Simulation summary

1. PtV26N27 (P-6m2): r2SCAN meta-GGA average volume per atom 8.6 A^3/atom
2. Al<sub>2</sub>Li<sub>2</sub>O<sub>9</sub>Ta<sub>2</sub> (P-3c1): r2SCAN meta-GGA average volume per atom 10.1 A^3/atom
3. IrPd<sub>2</sub>Sb<sub>3</sub> (Pnma): r2SCAN meta-GGA average volume per atom 20.3 A^3/atom
4. Ga<sub>31</sub>IMoSb<sub>16</sub>Sn<sub>8</sub>Te<sub>7</sub> (Cm): r²SCAN+rVV10 average volume per atom 29.2 A^3/atom
5. Na2Fe3O6 (P-1): r²SCAN+U+rVV10 average volume per atom 11.4 A^3/atom
6. CsBaTi5NbSb8 (Fmm2): r²SCAN+rVV10 average volume per atom 25.4 A^3/atom
7. CuNbNi<sub>2</sub> (I4/mmm): r2SCAN meta-GGA average volume per atom 12.4 A^3/atom
8. AuGa<sub>2</sub>Mg (P-3m1): r2SCAN meta-GGA average volume per atom 19.2 A^3/atom